formula & space group & system & functional & remark & surface energy [J/m2] \\
\hline
Ti₄CO₅(100) & #12 & 6.1 Å film & LDA+U & doubtful: it includes the strain energy of another functional's geometry & 0.95 \\
TiPSe(100) & #71 & 10.0 Å film & PET-OMAD-S (machine-learned potential) & - & 1.22 \\
TaW4Mo4 & I4/mmm & (100) surface, 4.7 Å film & DFT (r2SCAN) & - & 4.06 \\
CuNiMg₄(101) & #124 & 8.0 Å film & r²SCAN+rVV10 & - & 1.21 \\
Sn₄Zn₂Sr₃(010) & #12 & 9.3 Å film & DFT (PBEsol) & - & 0.72 \\
Ti₃Hf₃Ge₂Si(101̄0) & #189 & 12.1 Å film & hybrid DFT (HSE06) & doubtful: it includes the strain energy of another functional's geometry & 2.42 \\
WSrO₄(010) & #13 & 17.3 Å film & PET-OMat-S (machine-learned potential) & - & 0.61 \\
CuPd₃(0001) & #194 & 8.9 Å film & DFT (PBEsol) & - & 1.59 \\
Cu₃Ag(110) & #123 & 9.5 Å film & HSE03 & doubtful: it includes the strain energy of another functional's geometry & 1.10 \\
CuSr₂(110) & #139 & 8.0 Å film & PET-OMAD-S (machine-learned potential) & - & 0.41 \\
Ca₂AsH(001) & #129 & 8.1 Å film & HSE03 & doubtful: it includes the strain energy of another functional's geometry & 0.58 \\
Zn₂MgS₂Te(010) & #44 & 10.2 Å film & hybrid DFT (HSE06) & - & 0.40 \\
TlGeSbBr₆(112̄0) & #149 & 14.3 Å film & DFT (r2SCAN) & - & 0.09 \\
TlLi₂Cl₃(010) & #71 & 12.8 Å film & DFT (r2SCAN) & - & 0.16 \\
Ag2Al & Cm & (010) surface, 8.7 Å film & DFT (r2SCAN) & - & 1.04 \\
Ti2NbC & C2/m & (010) surface, 10.6 Å film & DFT (PBEsol) & - & 2.75 \\
TiV2WN2 & Imm2 & (100) surface, 3.9 Å film & r²SCAN+SOC & - & 1.91 \\
SnPb₄SSe₄(112̄0) & #160 & 6.4 Å film & rev-vdW-DF2 & doubtful: it includes the strain energy of another functional's geometry & 0.58 \\
AlCo₂Zr₂(100) & #71 & 8.0 Å film & EAM (force field) & - & 1.58 \\
Zn₄Pt₅W(110) & #123 & 5.9 Å film & DFT (r2SCAN) & - & 2.03 \\
MoW₂Ta₃(100) & #10 & 5.6 Å film & MACE-MPA-0 (machine-learned potential) & - & 3.44 \\
CsNa2Bi & P-3m1 & (10-11) surface, 8.9 Å film & sX-LDA & doubtful: it includes the strain energy of another functional's geometry & 0.31 \\
HgCd₃SeTe₃(010) & #8 & 11.3 Å film & PET-OMAD-S (machine-learned potential) & - & 0.23 \\
Al₅Ni₂Co₂Rh(110) & #123 & 8.1 Å film & mBEEF & doubtful: it includes the strain energy of another functional's geometry & 2.05 \\